First-principles data

OH-terminated amorphous SiO2 (4.1 OH nm⁻²), reaction O-H* + HfCp(OMe)3 → O-Hf(C5H5)(OMe)2* + MeOH (HfCp(OMe)3 = (cyclopentadienyl)trimethoxohafnium) at a full inhibitor layer of acetic acid (bound by AcOH + OH* → C2H3O2* + H2O; 3.4 per nm²), less one molecule per cell,, surface cell area 1.45 nm², p = 10 Pa / transition-state theory on r2SCAN+rVV10 (remark: not checked against measurements; one patch of a glass that a learned potential made; the slab has a lower form; with estimated vibrations) / log10 of the rate coefficient for desorption of the gaseous product in s⁻¹ at 250 °C 12.3 / log10 of the reactive uptake coefficient at 250 °C -3.2
amorphous Si3N4 with surface densities of 4.3 NH2 and 4.3 NH per nm², reaction N-H* + SiMe2(NMe2)2 → N-SiMe2(NMe2)* + HNMe2 (SiMe2(NMe2)2 = bis(dimethylamino)dimethylsilane), surface cell area 1.16 nm², p = 10 Pa / transition-state theory on ωB97M-V//r2SCAN+rVV10 (remark: not checked against measurements; its edge-sharing tetrahedra may be unusually reactive; one patch of a glass that a learned potential made; the slab has a lower form) / log10 of the rate coefficient for desorption of the gaseous product in s⁻¹ at 250 °C 12.9